Calculated properties

HISS run on Al6As5P (C2), (100) surface plane, 17.9-Å-thick slab finished: calculated smallest direct gap = 1.936 eV